Computed values

Within r²SCAN-D4//ωB97X-D3(BJ), the gas-phase oxidative addition Rh(EtCp)(CO) + H2S → RhH(EtCp)(SH)(CO) (remark: the same calculation in ωB97M-V missed its lab check on transition metals' reaction enthalpies) is found to have a ΔHr(T = 298 K) of -172.1 kJ/mol.
Within PBEsol ΔSCF on r²SCAN+rVV10 geometries, a C atom (bonded to 2 H and 2 C; one of 2 alike) of intact adsorbed Ru(EtCp)2 on hydroxylated monoclinic ZrO₂ (1̄11) facet with 4.5 μ-OH groups per nm² (coverage 0.75 per nm²) (remark: its lab check passed, but had no case like this) is found to have an EB(C 1s) (adsorbate-free surface E_vac = 0, calibrated to one experimental line) of 289.92 eV.
The reaction Ti-O + NH3 → Ti-NH2 + H-O of one molecule with one Ti-O bond in SrTiO₃ with an amorphous structure (at one 1.83 Å bond picked as typical, with the attacked Ti bonded to 5 O, and the leaving O to 2 Ti and 2 Sr at angles of 90°, 94° and 129° to the bond, at the transition state) was studied in r²SCAN+rVV10 (remark: a learned potential made the glass; other bonds change too; the attacked bond doesn't fully break), where its QTAIM charge of the attacked Ti center equals 2.24 e, its Bader charge on the leaving O atom equals -1.30 e, its atoms-in-molecules (AIM) net charge of the molecule's nitrogen equals -1.43 e and its AIM charge on the hydrogen atom being transferred equals 0.55 e.
Co diffusion along the coincidence interface of Ir(111) with Ti-terminated TiN(111) (matched at 16:13 surface cells, rotated by 13.9°, TiN strained by 0.8% and 0.8%) was studied in PBEsol (remark: the same calculation in r2SCAN missed its lab check; an idealized interface), where its Em of the Co–vacancy complex on Ir sites, ∥ [1̄01] equals 2.76 eV and its Em of the Co–vacancy complex on Ir sites, ∥ [12̄1] equals 2.76 eV.
A Zn atom (with a share of the trapped electrons; neighbours O at 1.89, 1.94 and 2.10 Å; nearest metal Zn at 2.44 Å; 2.51 Å from the defect) at interstitial H (charge -1; as a hydroxyl; nearest metals Zn at 2.5 Å, Ga at 2.7 Å, Zn at 2.7 Å, In at 2.9 Å and In at 2.9 Å) in amorphous indium gallium zinc oxide with an atomic ratio of In:Ga:Zn = 2:1:3 was studied in r2SCAN (remark: a learned potential made the glass; it may ionize in a larger cell; metals trap two of the electrons, and in HSE06 such forms are almost never as stable as charge +1; includes a lasting rearrangement of the glass), where its Δns in the atomic sphere relative to the same atom without the defect equals 0.08.
A Ga atom (bonded to 4 O; 3.89 Å from the defect) at an O vacancy (charge +2; the missing O was bonded to 2 In, 1 Ga and 1 Zn; nearest metals In at 2.3 Å, Zn at 2.3 Å, In at 2.9 Å, Ga at 2.9 Å and Ga at 3.4 Å) in amorphous indium gallium zinc oxide with an atomic ratio of In:Ga:Zn = 2:3:1 was studied in r2SCAN (remark: not checked against measurements; a learned potential made the glass; without the cell's charged background, about 0.2 eV higher per unit of positive charge; with the core hole its sign may differ), where its initial-state chemical shift of the Ga 1s binding energy from its mean in the defect-free film equals -0.25 eV and its initial-state Ga 1s core-level binding energy shift relative to the same atom in the defect-free structure equals -0.05 eV.
Within HSE06 ΔSCF on r²SCAN geometries, an In atom (with a share of the trapped electrons; neighbours O at 2.09, 2.12, 2.14 and 2.60 Å; nearest metal Ga at 2.54 Å; 3.17 Å from the defect) at interstitial H (charge -1; as a hydroxyl; nearest metals Ga at 2.5 Å, In at 2.7 Å, Ga at 3.1 Å, In at 3.2 Å and Ga at 3.2 Å) in amorphous In-Ga oxide (In:Ga = 1:2) (remark: not checked against measurements; a learned potential made the glass; the structure isn't a minimum in HSE06; metals trap two of the electrons, and in HSE06 such forms are almost never as stable as charge +1; includes a lasting rearrangement of the glass; without the cell's charged background, about 0.2 eV higher per unit of positive charge) is found to have an In 3d core-level shift (CLS) from the mean In binding energy in the pristine film of -0.42 eV.
An H atom (of a hydroxyl; nearest O at 0.967 and 2.52 Å; its O has Ga at 1.87 Å (which has 4 O), Zn at 2.04 Å (4 O)) at an O vacancy holding two H (charge +2; as one H on metal and a hydroxyl; the missing O was bonded to 2 Ga and 1 Zn; nearest metals Zn at 1.7 Å, Ga at 1.8 Å, Ga at 3.0 Å, Ga at 3.1 Å and Ga at 3.6 Å) in amorphous gallium-zinc oxide (1:1 Ga:Zn) was studied in LAK on r²SCAN geometries (remark: such values missed their lab check, which had only other elements; a learned potential made the glass; includes a lasting rearrangement of the glass), where its ²H QCC (C_Q) equals 0.301 MHz and its η (EFG) equals 0.06.
Within HSE06, substitutional gallium (Ga_Hf) near the interface in an amorphous HfO₂-on-InGaZn₄O₇ stack, both layers amorphous (0.4 Å into the amorphous HfO2 from interface 2, at a site bonded to 7 O) (remark: one site in one model; this method missed its lab check) is found to have an isotropic O-17 hyperfine coupling constant of the atom with the largest spin density, charge state 0 of -56.0 MHz.
A surface Si atom (bonded to 4 O, and to N of the adsorbate; 1.4 Å below the adsorbate-free surface's top heavy atom) beside intact adsorbed Zr(NEtMe)4 on dried a-SiO₂ with strained, exposed Si atoms and 1.4 free OH groups per nm² (coverage 0.69 per nm²) was studied in r²SCAN+rVV10 (remark: one small patch, and a learned potential made the glass; the surface is metastable, as it has a lower form; at best metastable, as a reacted form is lower), where its shortest Si–O bond length equals 1.69 angstrom, its maximum bond distance r_max(Si–O) equals 1.90 angstrom and its Si–N bond length to the adsorbate equals 1.82 angstrom.
Within r2SCAN, a Ga atom (bonded to 5 O; to 4 O without the defect; 3.12 Å from the defect) at an O vacancy (charge +2; the missing O was bonded to 3 Ga; nearest metals Ga at 1.6 Å, Ga at 2.4 Å, Ga at 3.1 Å, In at 3.3 Å and Ga at 3.6 Å) in amorphous indium-gallium oxide (1:5 In:Ga) (remark: not checked against measurements; a learned potential made the glass; includes a lasting rearrangement of the glass; without the cell's charged background, about 0.2 eV higher per unit of positive charge; with the core hole its sign may differ) is found to have an initial-state chemical shift of the Ga 1s binding energy from its mean in the defect-free film of 0.37 eV and an initial-state Ga 1s core-level binding energy shift relative to the same atom in the defect-free structure of 0.32 eV.
An N atom (in C6H18N3Zr; bonded to 2 C and Zr) of the adsorbed product of the step Zr(NMe2)4 → Zr(NMe2)3* + NMe2* on pristine TiN (100) facet (coverage 0.86 per nm²) was studied in PBEsol ΔSCF on r²SCAN+rVV10 geometries (remark: its lab check passed, but had no case like this; the program warned about the relaxation's electronic state; the product may have lower forms; the hole is probably overscreened in this small cell), where its BE(N 1s) relative to the Fermi edge with single-line experimental calibration equals 399.00 eV and its N 1s binding energy shift relative to the substrate peak equals 1.57 eV.
Within TASK, an N vacancy with added O near the interface of Si3N4 on the polar faces of Al0.25Ga0.75N (1.4 Å into the amorphous Si3N4 from interface 2, the N face, (000-1), of Al0.25Ga0.75N against Si3N4) (remark: one site in one model; shallow levels aren't counted) is found to have a q(EF = E_VBM), Al₀.₂₅Ga₀.₇₅N of 1 e and a stable charge state for the Fermi level at the Al₀.₂₅Ga₀.₇₅N conduction band minimum of -1 e.
Within r2SCAN, HfO₂:(Mg,Mo) in the polar Pca2₁ phase, on 3.12% and 3.12% of cation sites respectively (stress-free, one quasi-random Hf30MgMoO64 cell) (remark: not checked against measurements) is found to have a lattice constant a of 5.246 angstrom, a lattice parameter b of 5.022 angstrom and a c-axis lattice parameter of 5.055 angstrom.
Within RPBE + harmonic transition-state theory on rescaled r²SCAN geometries and vibrations, chlorine interstitial migration in IrSi (Pnma) (in the slowest direction, along [100]) (remark: not checked against measurements; the small cell strains the interstitial, raising its energy; the small cell strains the saddle, raising its energy; most of the impurity would be trapped at vacancies, so a measured diffusivity would be lower) is found to have a log10 of the diffusion coefficient in m²/s at 100 °C of -22.5, a log10 of the diffusion coefficient in m²/s at 400 °C of -15.5, a log10 of the diffusion coefficient in m²/s at 800 °C of -12.3, an apparent activation energy of the diffusion coefficient at 400 °C of 1.16 eV and a log₁₀[D₀/(m² s⁻¹)] at 400 °C of -6.8.
A Zn atom (bonded to 4 O; 3.63 Å from the defect) at interstitial H (charge -1; as H on metal; nearest metals Zn at 1.6 Å, Zn at 1.7 Å, Zn at 2.4 Å, Zn at 2.5 Å and In at 3.1 Å) in amorphous indium-zinc oxide (1:5 In:Zn) was studied in r2SCAN (remark: such values missed their lab check; a learned potential made the glass; usually not the lowest form at this charge), where its nuclear quadrupole coupling constant C_Q of ⁶⁷Zn equals -16.8 MHz and its η (EFG) equals 0.80.
the metathesis reaction BBr₃ + SiCl₄ → BBr₂Cl + SiBrCl₃ in the gas phase was studied in PW6B95-D3(BJ)//ωB97X-D3(BJ) (remark: not checked against measurements), where its ΔHr(T = 298 K) equals -4.6 kJ/mol.
Within HSE06 on r²SCAN geometries, a Ga atom (neighbours O at 1.89, 1.90, 1.92, 1.93 and 1.94 Å; nearest metal Ga at 3.03 Å; 2.58 Å from the defect) at interstitial H (charge +1; as a hydroxyl; nearest metals Ga at 2.3 Å, Ga at 2.6 Å, In at 2.7 Å, Ga at 2.8 Å and In at 3.0 Å) in amorphous indium gallium zinc oxide with an atomic ratio of In:Ga:Zn = 1:2:1 (remark: such values missed their lab check; a learned potential made the glass) is found to have a nuclear quadrupole coupling constant C_Q of ⁷¹Ga of 17.1 MHz and a η (EFG) of 0.08.
An O atom (of a hydroxyl; neighbours In at 2.11 Å (which has 6 O), In at 2.20 Å (6 O), In at 2.33 Å (6 O); H at 0.974 Å; 0.97 Å from the defect) at interstitial H (charge +1; as a hydroxyl; nearest metals In at 2.5 Å, In at 2.6 Å, In at 2.6 Å, In at 3.0 Å and In at 3.4 Å) in amorphous In2O3 was studied in r²SCAN with a full core hole (remark: such values missed their lab check; a learned potential made the glass), where its shift in the O K-edge absorption threshold with respect to the same atom without the defect equals 2.60 eV and its change in oxygen K-edge X-ray absorption centroid energy from that of the same atom without the defect equals 0.84 eV.
Within PBEsol on r²SCAN geometries, an Zn atom occupying an Ru site in amorphous Ru₃₇Ta₃₇N₂₆ (mean over sites) (remark: not checked against measurements; a learned potential made the glass; only 2 sites gave a value) is found to have an E_sub (vs. bulk Zn and bulk Ru) of 0.24 eV.
The band of the symmetric B-F stretch of F bonded to B (one mode per cell) at the reacting site before the step F* + BF2* → BF3 (earlier: BF3 dissociates at its bond to F) on bare Rh(111) (1.0 nm² cell) was studied in rev-vdW-DF2 (remark: such values missed their lab check in r2SCAN+rVV10), where its ω_harm equals 1007 cm⁻¹.
ZrPtGa (P6̄2m) was studied in PBEsol (remark: not checked against measurements; the lattice has imaginary phonons at 295 K in one or more functionals), where its Sharvin conductance per unit area through the (0001) plane equals 0.532 ×10¹⁵ S/m², its Sharvin conductance per unit area through the (101̄0) plane equals 0.0727 ×10¹⁵ S/m², its Sharvin conductance per unit area through the (112̄0) plane equals 0.0720 ×10¹⁵ S/m², its Sharvin conductance per unit area through the (101̄1) plane equals 0.460 ×10¹⁵ S/m² and its ballistic conductance per area, mean over all planes equals 0.273 ×10¹⁵ S/m².
Within r2SCAN, the complex of an interstitial C atom and a substitutional Cl_Mo defect in Mo (Im3̄m) (108-site supercell, 3.83 Å apart, sharing no host neighbours, C beside 6 Mo) is found to have a distance of the chlorine atom from its nominal lattice position of 0.42 angstrom.
The band of the Al-C stretch of CH3 bonded to Al (mixed with the motion of the slab's own bonds; one mode per cell) at the reacting site after the step AlMe2* → AlMe* + Me* (earlier: AlMe3 monomer dissociates at its bond to Me) on a-InGaZnO₄, bare surface (1.2 nm² cell) was studied in r²SCAN+rVV10 (remark: one small patch, and a learned potential made the glass; the product may have lower forms), where its average bond length for the stretching mode equals 1.936 angstrom, its Cartesian interatomic force constant along the bond equals 12.8 eV/Å² and its relative weight of the specified vibration in the band equals 35 %.